Computed values

With r2SCAN, we obtain for the Σ59 (3 3 10)[1-10] symmetric tilt grain boundary in bcc Mo a minimum Mo–Mo separation of 2.46 Å.